Calculated properties

Calculations on MnNaCs$_{2}$H$_{6}$ [P$\bar{3}$m1] with sX-LDA yield a highest spin magnetic moment among all atomic sites of 2.685 μB.
Calculations on AuNi$_{3}$C [Pm$\bar{3}$m] with HSE12 yield a highest spin magnetic moment among all atomic sites of 0.849 μB.
Calculations on Na2MnTeO6 [R3] with r2SCAN+rVV10 yield a highest spin magnetic moment among all atomic sites of 2.640 μB.
Calculations on a (100)-oriented surface of AlFeLa$_{2}$O$_{6}$ [I4/m] (10.8-Å-thick slab) with r2SCAN+rVV10 (remark: not the ground state; doubtful: the result may have an error that comes from the set-up or the analysis) yield a highest spin magnetic moment among all atomic sites of 4.013 μB.